DFT results

Calculations on the (170) surface of CaAuIn2 in Cmcm with r²SCAN yield a workfunction of 3.5 eV.
With r²SCAN, we obtain for the (131) surface of Fe5B6 in Cmmm a workfunction of 5.0 eV.
Experimentally, ZrB2 (P6/mmm) has a work function of 3.67 eV (extrapolated to 0 K; increases linearly with temperature, thermionic emission). With r²SCAN, we obtain for the (11-22) AlB2-type ZrB2 surface in P6/mmm a workfunction of 3.7 eV.
Calculations on the (111) MoBe surface in Cmcm with r²SCAN yield a workfunction of 4.8 eV.
With r2SCAN+rVV10, we obtain for the (210) Pr2Ga surface in Pnma a workfunction of 3.3 eV.
With r²SCAN, we obtain for the (11-21) Hf6ON2 surface in P-31m a workfunction of 3.9 eV.
With r²SCAN, we obtain for the (110) Ti4TaOs surface in C2/m a workfunction of 3.6 eV.
With r²SCAN, we obtain for the (210) Pd2In surface in Pnma a workfunction of 4.6 eV.
With GGA-PBEsol, we obtain for the (112) Tm2CoIn8 surface in P4/mmm (no spin) a workfunction of 4.1 eV.
With r²SCAN, we obtain for the (10-10) Lu6PtBi2 surface in P-62m a workfunction of 3.3 eV.
Calculations on the (10-12) YCo4B surface in P6/mmm with r²SCAN yield a workfunction of 4.2 eV.
Calculations on the (112) LaRhIn5 surface in P4/mmm with r²SCAN yield a workfunction of 3.9 eV.
With r²SCAN, we obtain for the (30-31) Ru3Os surface in P6_3/mmc a workfunction of 4.9 eV.
With r²SCAN, we obtain for the (110) CsCl-type CoBe surface a workfunction of 4.9 eV.
Calculations on the (11-21) CaCu5-type SrPt5 surface with r2SCAN+rVV10 yield a workfunction of 4.6 eV.
In experiments on MoN (phase not stated), the work function is 5.33 eV (capacitor top electrode material). Calculations on the (0001) WC-type MoN surface with r²SCAN yield a workfunction of 5.8 eV.